DFT results

With HSE06, we obtain for Mg3Hg4Se7 (R3m) (R3m ordered phase, 14% dissimilar pairs) a volume of 28 Å³/atom. With PET-OMat-S+D3(BJ) (machine-learned potential), we obtain for MgZn3Se2Te2 (Pmm2) (remark: without LO-TO splitting) a highest zone-center phonon of 311 cm-1. With LDA, we obtain for MnHfF6 (Fm-3m) (AFM ↑↑↓↓) a largest spin moment on one atom of 4.553 μB and an energy relative to the parallel start of -1.786 meV per Mn atom. Calculations on YPd2Ge2 (I4/mmm) with PBEsol yield a reflectance at 589 nm of 45.49 %, a refractive index at 589 nm of 2.120, an extinction coefficient at 589 nm of 2.413, a refractive index at 193 nm of 1.722 and an extinction coefficient at 193 nm of 1.925. Calculations on Cu2Ga2Sn (P-3m1) with HSE12 yield a computed band gap of 0.0 eV. Calculations on HgBH5 (C2/c) with SevenNet-l3i5 (machine-learned potential) yield a volume of 11 Å³/atom. With r2SCAN, we obtain for Ba2PtNi3 (R-3m) a density of states within about 0.2 eV of the Fermi level of 0.460 states/eV per atom. Calculations on Al3NiRu (P3m1) with r2SCAN yield an elastic constant C33 of 299.2 GPa, an elastic constant C44 of 69.99 GPa, a Poisson's ratio (Hill average) of 0.297, a longitudinal speed of sound in a polycrystal of 6.625 km/s, a transverse speed of sound in a polycrystal of 3.558 km/s and an elastic Debye temperature of 484.5 K. Calculations on Ti2Ta5 (I4/mmm) with PET-OMAD-S (machine-learned potential) yield a shear modulus (Hill average) of 24.47 GPa, a Young's modulus (Hill average) of 69.61 GPa, an elastic constant C11 of 177.4 GPa, an elastic constant C12 of 135.7 GPa, an elastic constant C13 of 133.7 GPa and an elastic constant C33 of 180.7 GPa. With r2SCAN, we obtain for LaFe7O12 (Im-3) a density of states within about 0.4 eV of the Fermi level of 0.539 states/eV per atom, a spin polarisation near the Fermi level of -51.64 % and a largest spin moment on one atom of 3.459 μB. Calculations on Au3Li7 (C2/m) (keeping the Au3Ag7 lattice) with HSE06 yield a computed band gap of 0.0 eV. With PBEsol, we obtain for La6In2C (Fm-3m) a density of states within about 0.2 eV of the Fermi level of 0.979 states/eV per atom.